DFT results

rev-vdW-DF2//r²SCAN+rVV10 run on clean Si(001)-(2×1) surface, reaction Si3H8(g) → SiH(SiH3)2* + H* (dissociative adsorption) at neighbouring atoms of two dimers in one row (bare Si and bare Si), in-plane supercell area 2.36 nm² (remark: not checked against measurements) finished: adsorption energy before reaction (negative if bound) = -0.73 eV
ωB97M-V//r²SCAN+rVV10 run on H-covered Si(001)-2×1, with one Ge atom just under the site, reaction SiCl2(g) + H* → SiHCl2* (insertion in a surface bond) at a surface Si atom, 2.36 nm² cell (remark: not checked against measurements) finished: adsorption energy before reaction (negative if bound) = -0.55 eV, reaction energy (from the separated reactants to the product) = -1.79 eV
HSE06-D3(BJ)//r²SCAN+rVV10 run on β-Si3N4 (0001) surface with NH2 and NH densities of 6.0 and 6.0 nm⁻², respectively, reaction N-H* + GaMe3 → N-GaMe2* + CH4 (first ligand exchange), in-plane supercell area 1.50 nm² (remark: not checked against measurements) finished: adsorption energy before reaction (negative if bound) = -1.14 eV, reaction energy (from the separated reactants to the separated products) = -1.01 eV, reaction energy (from the separated reactants to the adsorbed products, before desorption) = -1.16 eV, desorption energy of the gaseous product = 0.15 eV
HSE06-D3(BJ)//r²SCAN+rVV10 run on germanium (100) surface in the 2×1 reconstruction with one hydrogen atom at each end of every dimer, etch step (*Ge)GeF3 + HCl(g) → *GeH + GeClF3(g) (HCl breaking the last Ge-Ge back bond; once the site has reacted with 2 HF), A_cell = 1.28 nm² (remark: not checked against measurements) finished: adsorption energy before reaction (negative if bound) = -0.30 eV, reaction energy (from the separated reactants to the separated products, at the best site found) = 0.33 eV